Simulation summary

When Al₆AsP₅ (C2, No. 5) is calculated with DD-r2SCANH with spin-orbit coupling, the excess of the smallest direct bandgap over the fundamental bandgap at the DD-r2SCANH level is 0.08 eV.
We ran r2SCAN on ZnGa₂₆N₂₇ (F-43m, No. 216) and found that its G is 100 GPa and its elastic modulus (E) is 255 GPa.